Relaxed structures from a DFT study of an O vacancy near the interface of amorphous Y2O3 on amorphous SiO2

They can include metastable forms and reference structures, such as a clean host or a free molecule. Learned potentials proposed many of the starting structures, and made any amorphous part.

A periodic cell (O129Si35Y40, charge +2), relaxed in r2SCAN:
204
Lattice="11 0 0 0 11 0 0 0 24.2653" pbc="T T T"
Si 1.249 5.947 0.191
Y 9.083 6.679 0.387
Y 7.31 9.625 0.437
O 10.397 2.29 0.527
O 10.816 5.255 0.493
Si 4.27 0.851 0.608
O 6.965 7.527 0.646
O 1.218 7.474 0.766
O 8.729 0.254 1
O 2.454 5.27 1.047
O 5.659 0.204 1.055
Y 5.117 6.668 1.14
O 5.527 4.558 1.21
O 9.161 8.564 1.424
O 3.292 1.533 1.742
O 7.95 3.053 1.669
O 3.824 8.375 1.691
O 0.793 0.066 1.875
Y 3.748 3.71 2.042
Y 10.078 3.941 2.237
O 8.648 5.806 2.305
Y 7.14 1.064 2.615
O 6.882 9.645 2.611
Y 10.149 9.969 2.749
Y 2.1 7.06 2.817
O 5.554 2.654 3.082
Y 7.656 7.707 3.102
Y 6.933 4.412 3.17
O 5.892 6.434 3.28
Y 1.868 1.036 3.452
O 0.467 2.812 3.556
Y 4.815 9.429 3.609
O 3.326 5.148 3.657
O 0.746 8.611 3.745
O 0.521 5.718 3.779
O 8.881 0.506 3.941
O 8.807 3.822 4.374
O 9.043 8.749 4.438
O 6.064 0.338 4.481
O 3.401 7.897 4.468
O 3.319 10.739 4.471
O 2.947 2.508 4.876
Y 10.439 7.181 4.948
Y 1.679 4.316 5.005
Y 9.964 2.03 5.094
Y 5.09 2.167 5.152
Y 4.587 6.155 5.156
O 6.311 8.385 5.232
O 0.644 0.327 5.331
O 6.019 4.29 5.369
Y 1.996 9.307 5.429
Y 7.618 10.233 5.377
O 9.115 6.284 6.433
O 0.485 3.002 6.545
Y 7.954 4.429 6.473
O 8.237 2.137 6.593
O 2.966 5.391 6.554
O 0.68 7.84 6.649
Y 2.133 1.413 6.709
O 4.357 1.51 7.194
Y 6.383 7.931 7.412
O 4.178 8.149 7.377
O 2.199 10.351 7.522
O 6.671 10.411 7.51
O 6.604 5.802 7.966
Y 2.362 6.955 7.979
Y 0.079 9.91 8.225
Y 7.642 1.207 8.399
Y 9.995 6.697 8.369
O 9.015 8.858 8.388
Y 4.346 10.256 8.352
Y 10.947 3.214 8.624
O 9.072 4.457 8.635
Y 4.246 2.916 8.816
O 0.877 5.285 8.841
O 9.884 1.08 8.902
O 2.126 2.172 8.907
O 0.613 8.08 9.179
O 6.473 2.885 9.489
O 5.875 8.65 9.489
Y 7.244 4.958 9.814
O 4.554 1.061 9.902
Y 7.811 9.093 10.224
O 2.807 6.935 10.326
O 3.259 9.701 10.325
O 0.713 10.581 10.29
O 8.612 6.876 10.351
O 7.721 0.312 10.586
Y 2.52 0.787 10.798
O 3.623 4.002 10.831
Y 1.662 5.186 10.819
O 0.418 3.283 10.931
Y 9.912 0.538 11.022
Y 4.596 8.017 11.101
Y 1.341 8.59 11.072
O 5.513 5.872 11.221
Y 6.001 1.526 11.434
O 0.018 6.548 11.552
Si 9.427 6.446 11.689
O 9.706 9.381 11.65
Si 4.717 4.625 11.895
O 8.84 4.917 11.899
O 6.402 9.038 12.295
O 9.348 2.39 12.384
Si 0.094 2.689 12.385
O 5.748 3.492 12.35
O 0.783 1.277 12.496
O 4.065 0.873 12.571
O 3.067 8.492 12.809
O 8.914 7.287 12.997
Si 9.182 3.881 13.1
O 3.683 5.267 13.117
Si 9.484 8.806 13.142
O 10.817 3.928 13.432
Si 6.814 9.663 13.718
O 6.226 0.223 13.82
O 10.963 8.707 13.802
O 8.44 9.76 13.918
Si 4.588 0.505 14.03
O 1.6 6.629 14.158
O 8.162 4.086 14.278
Si 3.319 8.79 14.337
Si 3.06 5.951 14.423
O 4.147 10.081 14.661
O 4.153 7.28 14.884
Si 0.827 7.887 14.897
O 6.331 8.73 14.976
O 4.138 1.57 15.14
O 6.652 6.145 15.171
O 2.051 8.846 15.321
Si 7.408 4.755 15.552
Si 5.774 7.396 15.643
O 2.82 5.048 15.707
O 6.229 3.774 15.992
O 0.076 4.372 16.128
O 10.984 7.505 16.183
O 2.001 2.713 16.283
Si 3.329 1.842 16.52
Si 1.652 4.255 16.545
O 8.566 4.929 16.67
O 9.319 2.394 16.878
Si 9.806 3.931 17.057
O 5.564 7.455 17.235
O 2.787 0.531 17.279
O 6.842 1.59 17.32
Si 5.935 2.948 17.348
O 4.354 2.701 17.421
Si 10.572 7.875 17.712
O 9.061 8.424 17.659
Si 8.375 1.532 17.897
O 4.127 9.459 17.886
O 8.933 0.031 18.035
O 6.776 9.627 17.962
O 1.726 4.837 18.055
Si 5.487 8.722 18.302
O 0.51 8.97 18.429
Si 8.304 9.608 18.454
Si 3.391 10.741 18.548
O 6.409 3.826 18.622
O 10.284 4.054 18.603
O 10.685 6.538 18.561
Si 0.405 5.16 18.972
O 4.444 0.737 19.255
O 8.343 2.216 19.366
O 2.353 10.224 19.664
Si 7.179 3.199 19.919
O 5.51 8.482 19.896
Si 1.096 9.246 19.926
O 8.391 9.315 20.05
O 0.827 5.252 20.505
Si 4.959 1.181 20.721
O 6.1 2.327 20.737
O 1.434 7.845 20.678
O 7.789 4.384 20.802
O 0.01 10.046 20.825
O 3.297 6.008 21.023
Si 1.74 6.355 21.269
O 8.381 6.931 21.279
O 5.617 10.849 21.322
Si 8.228 8.531 21.441
Si 5.382 9.237 21.369
O 3.721 1.815 21.539
O 5.895 6.072 21.534
Si 7.448 5.663 21.732
O 4.064 8.877 22.109
Si 4.424 5.795 22.17
O 6.809 8.86 22.18
Si 10.647 10.045 22.411
O 4.472 4.191 22.551
O 9.339 9.014 22.56
Si 3.673 2.795 22.835
O 1.398 6.237 22.833
O 10.197 0.496 23.004
O 8.003 1.868 23.316
O 7.787 5.279 23.259
O 0.95 9.753 23.265
O 2.261 2.798 23.526
O 4.122 6.664 23.47
O 4.767 2.162 23.945
Y 2.83 8.721 23.9
Si 9.251 1.349 24.148
Y 6.803 3.432 24.074
O 3.278 10.902 24.061
Y 1.206 0.96 24.243

A periodic cell (O129Si35Y40, charge +1, net moment 1 μB), relaxed in r2SCAN:
204
Lattice="11 0 0 0 11 0 0 0 24.2653" pbc="T T T"
Si 1.236 5.889 0.116
Y 9.102 6.715 0.436
O 10.419 2.302 0.55
O 10.788 5.255 0.491
Y 7.309 9.646 0.474
Si 4.289 0.906 0.604
O 1.232 7.437 0.643
O 6.967 7.534 0.668
O 5.682 0.259 1.028
O 8.72 0.287 0.986
O 2.404 5.22 1.029
O 5.536 4.597 1.21
Y 5.117 6.699 1.157
O 9.142 8.602 1.458
O 3.293 1.556 1.748
O 7.945 3.094 1.676
O 3.8 8.395 1.714
O 0.81 0.038 1.866
Y 3.752 3.733 2.032
Y 10.087 3.971 2.268
O 8.66 5.856 2.373
Y 7.118 1.096 2.608
O 6.824 9.652 2.627
Y 2.054 7.006 2.771
Y 10.148 9.98 2.779
O 5.542 2.676 3.079
Y 7.612 7.73 3.138
Y 6.916 4.438 3.184
O 5.852 6.447 3.289
Y 1.857 1.031 3.442
O 0.434 2.769 3.547
O 3.29 5.14 3.643
Y 4.761 9.418 3.637
O 0.471 5.641 3.712
O 0.681 8.529 3.683
O 8.836 0.495 3.905
O 6 0.342 4.449
O 8.774 3.806 4.374
O 3.33 7.873 4.428
O 9.02 8.757 4.461
O 3.248 10.704 4.503
O 2.913 2.489 4.885
Y 10.359 7.096 4.89
Y 1.645 4.287 5.004
Y 9.908 2.005 5.071
Y 5.06 2.173 5.144
Y 4.53 6.182 5.186
O 6.28 8.367 5.232
O 0.565 0.257 5.272
Y 7.567 10.245 5.348
O 5.961 4.292 5.366
Y 1.89 9.242 5.39
O 9.018 6.231 6.377
O 8.113 2.024 6.495
O 0.424 2.937 6.498
Y 7.88 4.373 6.487
O 2.888 5.403 6.501
O 0.622 7.741 6.559
Y 2.051 1.321 6.677
O 4.285 1.34 7.106
O 4.161 8.074 7.308
Y 6.426 7.889 7.429
O 6.55 10.373 7.419
O 2.115 10.24 7.521
Y 2.272 6.932 7.943
O 6.596 5.776 7.978
Y 4.402 10.232 8.134
Y 10.95 9.91 8.214
Y 9.858 6.62 8.342
O 8.769 8.739 8.319
Y 7.582 1.127 8.361
Y 10.882 3.14 8.588
O 8.968 4.36 8.585
O 0.759 5.25 8.716
O 9.799 1.048 8.835
O 2.01 2.074 8.83
Y 4.173 2.67 8.805
O 0.443 8.05 9.094
O 6.391 2.756 9.379
O 5.676 8.682 9.527
Y 7.149 4.833 9.824
O 4.459 0.792 9.869
O 0.598 10.547 10.209
O 8.48 6.793 10.343
O 2.636 6.966 10.336
Y 7.688 8.995 10.267
O 7.658 0.161 10.449
O 3.55 4.086 10.376
Y 1.552 5.101 10.69
Y 2.451 0.591 10.927
O 0.134 3.231 10.91
Y 9.803 0.657 11.021
Y 1.03 8.504 11.056
O 5.355 5.883 11.167
Y 4.487 7.98 11.22
O 2.944 9.529 11.259
O 10.884 6.409 11.433
Y 6.076 1.476 11.466
O 9.663 9.35 11.535
Si 4.487 4.593 11.614
Si 9.303 6.319 11.669
O 8.695 4.807 11.806
O 8.225 2.234 12.089
O 5.49 3.466 12.093
O 0.667 1.208 12.402
O 6.407 8.899 12.383
Si 0.462 2.802 12.469
O 4.047 0.959 12.575
O 3.171 4.984 12.646
Si 8.698 3.545 12.877
O 8.931 7.265 12.964
Si 9.479 8.803 13.04
O 10.221 3.296 13.406
O 3.575 7.279 13.556
O 10.993 8.789 13.661
O 6.181 0.151 13.766
Si 6.856 9.629 13.753
O 8.489 9.816 13.799
Si 4.528 0.32 13.943
Si 2.703 5.906 13.883
O 1.178 6.518 13.939
O 7.829 4.129 14.089
O 4.077 9.774 14.156
Si 0.737 7.864 14.779
Si 3.595 8.401 14.778
O 4.106 1.161 15.235
O 6.577 8.893 15.173
O 2.819 5.121 15.278
O 2.085 8.584 15.29
O 6.857 6.322 15.361
Si 7.424 4.812 15.48
O 0.239 4.327 15.85
O 4.487 7.618 15.842
O 6.204 3.925 16.033
Si 6.104 7.586 16.006
O 10.831 7.696 16.079
O 2.218 2.765 16.229
Si 1.811 4.318 16.284
O 8.718 4.818 16.462
Si 3.404 1.738 16.564
O 9.557 2.34 16.782
Si 10.001 3.893 16.818
O 7.062 1.724 17.265
Si 6.04 2.996 17.328
O 4.509 2.549 17.396
O 2.788 0.537 17.456
O 6.249 7.654 17.619
O 1.875 5.044 17.739
Si 10.591 7.989 17.664
O 9.102 8.589 17.769
Si 8.575 1.656 17.885
O 4.346 9.502 17.962
O 9.168 0.189 18.185
O 10.523 4.088 18.345
O 6.91 10.029 18.251
O 10.755 6.598 18.419
O 0.598 9.007 18.426
Si 5.756 8.928 18.505
O 6.408 3.88 18.633
Si 8.46 9.812 18.607
Si 3.508 10.717 18.646
Si 0.574 5.246 18.723
O 8.493 2.442 19.305
O 4.559 0.705 19.365
O 2.501 10.113 19.744
Si 7.252 3.302 19.894
Si 1.16 9.239 19.942
O 5.674 8.669 20.088
O 8.556 9.443 20.185
O 1.008 5.25 20.259
O 6.245 2.361 20.732
O 1.399 7.836 20.731
Si 5.071 1.257 20.788
O 7.786 4.507 20.798
O 0.116 10.106 20.833
O 3.355 6.105 21.027
Si 1.764 6.317 21.212
O 8.402 7.01 21.313
O 3.807 1.933 21.525
Si 8.353 8.603 21.528
O 5.697 10.992 21.548
Si 5.531 9.378 21.555
O 5.92 6.2 21.652
Si 7.469 5.751 21.772
Si 4.431 5.876 22.214
O 4.262 8.926 22.318
O 6.982 9.008 22.326
Si 10.739 10.089 22.418
O 4.502 4.266 22.562
O 9.518 8.98 22.616
O 1.341 6.018 22.735
Si 3.699 2.872 22.841
O 10.224 0.521 23.004
O 8.055 1.943 23.304
O 7.837 5.326 23.282
O 1.044 9.846 23.274
O 2.274 2.839 23.498
O 4.024 6.679 23.529
O 4.774 2.243 23.972
Y 2.861 8.775 23.954
O 3.302 10.97 24.05
Si 9.274 1.377 24.146
Y 6.836 3.481 24.078
Y 1.232 1.005 24.259

A periodic cell (O129Si35Y40, charge +2), relaxed in r2SCAN:
204
Lattice="11 0 0 0 11 0 0 0 24.2653" pbc="T T T"
Si 1.242 5.912 0.132
Y 9.108 6.702 0.402
O 10.41 2.297 0.544
O 10.803 5.249 0.486
Y 7.314 9.632 0.457
Si 4.292 0.889 0.604
O 6.972 7.518 0.646
O 1.213 7.454 0.673
O 5.679 0.227 1.025
O 8.731 0.265 0.996
O 2.418 5.257 1.046
O 5.545 4.593 1.198
Y 5.119 6.697 1.156
O 9.143 8.577 1.456
O 7.95 3.072 1.671
O 3.802 8.393 1.72
O 3.306 1.534 1.76
O 0.8 0.033 1.853
Y 3.748 3.721 1.982
Y 10.081 3.957 2.236
O 8.654 5.826 2.333
Y 7.119 1.074 2.596
O 6.831 9.631 2.625
Y 2.055 7 2.771
Y 10.145 9.964 2.765
O 5.543 2.658 3.056
Y 7.631 7.707 3.108
Y 6.914 4.419 3.163
O 5.864 6.436 3.291
Y 1.853 1.02 3.419
O 0.427 2.761 3.536
O 3.296 5.107 3.635
Y 4.769 9.406 3.621
O 0.473 5.646 3.729
O 0.682 8.523 3.687
O 8.83 0.476 3.915
O 8.765 3.81 4.382
O 3.341 7.854 4.43
O 6.01 0.325 4.453
O 9.015 8.731 4.46
O 3.256 10.706 4.491
O 2.899 2.469 4.879
Y 10.365 7.094 4.909
Y 9.901 2.002 5.05
Y 1.641 4.269 4.983
Y 5.043 2.152 5.106
Y 4.532 6.143 5.157
O 6.274 8.358 5.247
O 0.556 0.236 5.274
Y 7.569 10.217 5.345
O 5.956 4.266 5.365
Y 1.91 9.236 5.364
O 9.043 6.217 6.425
O 8.136 2.066 6.535
O 0.418 2.924 6.477
Y 7.875 4.37 6.47
O 2.898 5.362 6.517
Y 2.046 1.297 6.638
O 0.619 7.794 6.567
O 4.298 1.33 7.093
O 4.15 8.07 7.313
Y 6.385 7.873 7.414
O 2.135 10.23 7.507
O 6.579 10.361 7.474
Y 2.274 6.918 7.922
O 6.546 5.755 7.976
Y 10.954 9.828 8.114
Y 4.373 10.226 8.13
O 8.814 8.739 8.349
Y 7.557 1.164 8.362
Y 9.85 6.595 8.39
Y 10.863 3.124 8.541
Y 4.127 2.743 8.71
O 8.94 4.356 8.65
O 0.755 5.224 8.704
O 9.765 1.014 8.818
O 2.007 2.06 8.78
O 0.474 8.019 9.074
O 6.329 2.776 9.437
O 5.661 8.651 9.524
O 4.411 0.834 9.82
Y 7.09 4.866 9.823
O 0.59 10.514 10.146
Y 7.644 9.037 10.228
O 2.644 6.927 10.33
O 8.378 6.82 10.375
O 7.623 0.256 10.55
O 3.508 3.942 10.463
Y 1.532 5.099 10.686
Y 2.39 0.634 10.82
O 0.296 3.182 10.829
Y 9.816 0.489 10.938
Y 1.059 8.497 11.015
O 2.973 9.546 11.097
O 5.275 5.797 11.22
Y 4.473 7.947 11.213
O 10.835 6.444 11.345
Y 5.851 1.434 11.376
O 9.666 9.294 11.498
Si 4.432 4.496 11.694
Si 9.27 6.408 11.668
O 8.697 4.887 11.925
O 5.462 3.399 12.216
Si 10.997 2.631 12.307
O 6.412 8.888 12.335
O 0.658 1.202 12.411
O 9.258 2.37 12.388
O 3.93 0.918 12.516
O 3.049 4.878 12.686
O 8.95 7.306 13.004
Si 9.481 8.849 13.042
Si 9.149 3.87 13.11
O 10.805 3.903 13.327
O 3.526 7.199 13.521
O 6.103 0.156 13.679
O 10.986 8.866 13.676
Si 6.836 9.653 13.695
O 8.466 9.899 13.715
Si 4.441 0.257 13.867
Si 2.603 5.87 13.887
O 1.108 6.556 13.908
O 4.076 9.677 14.002
O 8.239 4.17 14.353
Si 3.594 8.345 14.718
Si 0.721 7.902 14.777
O 6.6 8.914 15.122
O 3.956 1.031 15.168
O 2.706 5.149 15.312
O 2.103 8.572 15.268
O 6.943 6.349 15.392
Si 7.527 4.868 15.647
O 4.525 7.601 15.77
O 6.288 3.913 15.991
O 0.154 4.369 15.994
Si 6.135 7.617 15.981
O 2.14 2.74 16.134
O 10.821 7.745 16.079
Si 1.751 4.29 16.324
Si 3.321 1.707 16.485
O 9.504 2.385 16.837
O 8.682 4.899 16.776
Si 9.962 3.921 17.012
O 7.027 1.674 17.222
O 4.479 2.542 17.208
Si 6.016 2.954 17.261
O 2.728 0.561 17.455
O 6.231 7.693 17.592
Si 10.612 7.971 17.682
O 1.909 4.921 17.814
O 9.113 8.546 17.824
Si 8.521 1.623 17.888
O 4.351 9.571 17.947
O 9.169 0.173 18.157
O 6.923 10.035 18.253
O 10.836 6.555 18.374
O 0.609 8.998 18.44
O 10.544 4.039 18.516
Si 5.744 8.96 18.493
O 6.312 3.808 18.601
Si 8.469 9.8 18.617
Si 3.49 10.769 18.639
Si 0.619 5.208 18.79
O 4.513 0.804 19.341
O 8.396 2.393 19.311
O 2.504 10.145 19.747
Si 7.177 3.297 19.879
Si 1.172 9.258 19.951
O 5.649 8.674 20.07
O 8.549 9.473 20.202
O 1.028 5.273 20.323
O 7.748 4.537 20.712
O 1.429 7.865 20.746
Si 5.018 1.289 20.794
O 6.183 2.411 20.789
O 0.11 10.108 20.837
O 3.378 6.121 21.037
Si 1.796 6.355 21.239
O 8.397 7.026 21.305
O 5.65 0 21.504
Si 8.335 8.616 21.531
Si 5.503 9.385 21.538
O 3.753 1.938 21.559
Si 7.475 5.749 21.741
O 5.928 6.209 21.668
Si 4.443 5.883 22.228
O 4.24 8.928 22.307
O 6.957 9.027 22.314
Si 10.73 10.085 22.42
O 4.503 4.272 22.584
O 9.496 8.989 22.628
O 1.371 6.073 22.762
Si 3.695 2.884 22.873
O 10.223 0.521 23.004
O 7.87 5.291 23.236
O 8.033 1.901 23.317
O 1.034 9.838 23.277
O 4.033 6.689 23.538
O 2.293 2.87 23.584
O 4.783 2.235 23.985
Y 2.854 8.775 23.954
O 3.295 10.97 24.043
Si 9.269 1.36 24.15
Y 6.842 3.473 24.058
Y 1.229 1.003 24.248

A periodic cell (O129Si35Y40), relaxed in r2SCAN:
204
Lattice="11 0 0 0 11 0 0 0 24.2653" pbc="T T T"
Y 1.238 0.999 0.003
Si 1.238 5.871 0.113
O 10.424 2.295 0.549
O 10.783 5.252 0.485
Y 9.098 6.713 0.452
Y 7.309 9.64 0.484
Si 4.291 0.908 0.596
O 1.247 7.42 0.635
O 6.968 7.526 0.652
O 5.693 0.276 1.016
O 8.716 0.285 0.976
O 2.397 5.184 1.025
O 5.526 4.588 1.222
Y 5.126 6.693 1.173
O 9.141 8.601 1.474
O 3.287 1.557 1.732
O 7.943 3.086 1.678
O 3.801 8.386 1.717
O 0.819 0.02 1.865
Y 3.751 3.726 2.077
Y 10.092 3.971 2.281
O 8.655 5.857 2.38
Y 7.118 1.087 2.617
O 6.806 9.635 2.615
Y 2.058 7.002 2.78
Y 10.162 9.972 2.804
O 5.547 2.665 3.09
Y 6.917 4.434 3.197
Y 7.616 7.731 3.164
O 5.857 6.448 3.3
Y 1.86 1.017 3.451
O 0.435 2.758 3.532
O 3.289 5.159 3.65
O 0.467 5.629 3.697
O 0.69 8.52 3.692
Y 4.765 9.405 3.662
O 8.833 0.48 3.899
O 6.002 0.327 4.447
O 8.778 3.802 4.357
O 3.335 7.864 4.436
O 9.025 8.756 4.477
O 3.249 10.69 4.509
O 2.929 2.497 4.852
Y 10.367 7.081 4.898
Y 1.643 4.283 5.009
Y 9.9 2.002 5.069
O 0.562 0.252 5.242
Y 5.075 2.162 5.168
Y 4.528 6.179 5.22
O 6.282 8.372 5.246
O 5.952 4.292 5.356
Y 1.901 9.225 5.423
Y 7.567 10.248 5.376
O 8.062 2.006 6.439
O 9.021 6.215 6.365
O 0.415 2.945 6.458
Y 7.863 4.379 6.5
O 2.893 5.379 6.512
O 0.654 7.679 6.545
Y 2.038 1.342 6.678
O 4.259 1.356 7.109
O 4.121 8.082 7.332
O 6.504 10.392 7.407
Y 6.403 7.909 7.471
O 2.09 10.269 7.51
O 6.581 5.787 7.965
Y 2.247 6.876 8
Y 10.943 9.96 8.241
Y 4.372 10.253 8.157
Y 7.581 1.122 8.34
O 8.7 8.728 8.305
Y 9.834 6.625 8.351
Y 10.854 3.15 8.579
O 8.932 4.361 8.557
O 9.803 1.005 8.735
O 0.718 5.246 8.742
O 1.989 2.132 8.796
Y 4.144 2.675 8.827
O 0.416 8.063 9.08
O 6.39 2.747 9.303
O 5.654 8.738 9.547
Y 7.134 4.813 9.83
O 4.413 0.801 9.894
O 0.614 10.567 10.204
O 3.554 4.234 10.264
O 8.457 6.803 10.336
Y 7.691 9.03 10.291
O 7.666 0.192 10.423
O 2.591 6.966 10.395
O 10.871 3.033 10.811
Y 1.495 5.021 10.761
Y 2.428 0.6 11.042
Y 9.862 0.807 11.007
O 5.399 5.964 11.115
Y 1.004 8.496 11.058
Y 4.46 8.013 11.238
Y 6.086 1.478 11.447
O 10.854 6.412 11.422
O 2.906 9.534 11.363
Si 4.501 4.681 11.516
O 9.661 9.379 11.542
Si 9.275 6.324 11.665
O 8.665 4.816 11.801
O 5.505 3.516 11.903
O 8.155 2.247 12.079
O 0.666 1.219 12.402
Si 0.549 2.879 12.414
O 6.399 8.94 12.408
O 4.112 0.96 12.617
O 3.272 5.055 12.61
Si 8.709 3.532 12.859
O 8.916 7.282 12.957
Si 9.482 8.817 13.036
O 10.206 3.248 13.369
O 3.602 7.314 13.577
O 10.995 8.784 13.665
Si 2.736 5.918 13.848
Si 6.873 9.633 13.788
O 8.503 9.804 13.839
O 6.221 0.157 13.85
O 1.211 6.533 13.911
Si 4.575 0.34 13.998
O 7.816 4.126 14.068
O 4.09 9.811 14.253
Si 0.752 7.858 14.767
Si 3.603 8.415 14.811
O 2.837 5.115 15.239
O 6.588 8.867 15.195
O 4.151 1.218 15.269
O 2.085 8.585 15.31
O 6.847 6.296 15.382
Si 7.429 4.788 15.465
O 0.248 4.317 15.82
O 4.484 7.611 15.874
O 6.215 3.894 16.032
Si 6.102 7.565 16.021
O 10.85 7.659 16.074
O 2.239 2.789 16.281
Si 1.82 4.338 16.251
O 8.726 4.792 16.446
Si 3.428 1.764 16.596
O 9.576 2.322 16.788
Si 10.018 3.878 16.79
O 7.077 1.718 17.3
Si 6.06 2.995 17.347
O 2.809 0.543 17.463
O 4.527 2.56 17.457
O 6.259 7.638 17.637
Si 10.596 7.981 17.647
O 1.869 5.108 17.692
O 9.112 8.599 17.733
Si 8.597 1.655 17.9
O 4.354 9.486 17.961
O 9.178 0.186 18.211
O 10.55 4.087 18.317
O 6.918 10.02 18.254
O 10.727 6.603 18.437
O 0.602 8.998 18.417
Si 5.765 8.918 18.508
O 6.45 3.897 18.635
Si 8.47 9.8 18.599
Si 3.52 10.703 18.643
Si 0.581 5.261 18.697
O 8.53 2.453 19.316
O 4.582 0.671 19.37
O 2.506 10.099 19.737
Si 7.279 3.302 19.898
Si 1.161 9.232 19.934
O 5.678 8.671 20.094
O 1.034 5.248 20.23
O 8.573 9.4 20.17
O 6.266 2.345 20.709
O 1.392 7.831 20.73
Si 5.089 1.248 20.784
O 7.794 4.498 20.822
O 0.124 10.108 20.825
O 3.363 6.123 21.03
Si 1.768 6.311 21.206
O 8.413 6.992 21.341
O 3.823 1.935 21.502
Si 8.37 8.588 21.53
Si 5.546 9.376 21.564
O 5.709 10.991 21.564
O 5.925 6.197 21.666
Si 7.471 5.739 21.797
Si 4.431 5.877 22.222
O 4.286 8.917 22.335
O 7.002 9.008 22.322
Si 10.752 10.087 22.413
O 4.49 4.265 22.549
O 9.539 8.972 22.608
O 1.342 5.997 22.725
Si 3.693 2.867 22.823
O 10.23 0.515 23
O 8.069 1.953 23.293
O 7.831 5.31 23.304
O 1.058 9.842 23.266
O 2.257 2.818 23.451
O 4.024 6.67 23.541
O 4.767 2.241 23.954
Y 2.87 8.767 23.964
O 3.311 10.962 24.046
Si 9.278 1.376 24.143
Y 6.832 3.465 24.098
